1. La-Cu-Au compound La₂CuAu [P2₁/m]: r2SCAN absorption cross section per unit volume of a small sphere in water from 400 to 700 nm 28 μm²/μm³, absorption cross section per unit volume of a small sphere in water from 700 to 1350 nm 5.2 μm²/μm³
2. TiGaGe [Cmcm]: r2SCAN plasma frequency ωp 4.53 eV, rms electron group velocity at EF 4.98 ×10⁵ m/s, figure of merit ρ0λ 13.1 ×10⁻¹⁶ Ω m², minimum plasma energy ħω_p 3.83 eV, maximum plasma energy ħω_p 4.86 eV, resistivity–mean free path product along the best axis 10.5 ×10⁻¹⁶ Ω m²
3. Sc2HfCo2 [Cmmm]: r2SCAN total DOS at the Fermi energy calculated with SOC 0.51 per eV per atom, E_coh (SOC) 4.90 eV/atom
4. calcium cadmium arsenide Ca₂CdAs₂ [Cmc2₁]: r2SCAN+rVV10 shifted to the HSE06 gap computed optical absorption onset relative to Eg 0.14 eV, threshold energy for direct absorption of 10 per micrometer 2.36 eV, direct optical absorption coefficient α at λ = 589 nm 4.2 per μm, η_max of an ideal 0.5 μm thick solar cell (direct transitions only) 25.4 %